Q: What does LAK with a full core hole on r2SCAN geometries give for an O atom (neighbours Ga at 1.83 Å (which has 4 O), Ga at 1.93 Å (5 O), Zn at 2.04 Å (4 O)) in amorphous InGaZnO4 (cooled at 3 K/ps) (defect-free, quenched sample 4, 1 eV broadening, energy scale calibrated to ZnO's measured peak) (remark: such values missed their lab check; a learned potential made the glass)?
A: The onset of the O K-edge absorption (where the cross-section reaches 0.25 Mb) is 532.21 eV, the centroid of the O K-edge absorption (over 528 to 548 eV) is 538.64 eV, the peak energy of the O K-edge absorption (1st of 4 peaks) is 534.3 eV, the peak energy of the O K-edge absorption (2nd of 4 peaks) is 537.5 eV, the peak energy of the O K-edge absorption (3rd of 4 peaks) is 539.1 eV and the peak energy of the O K-edge absorption (4th of 4 peaks) is 545.5 eV.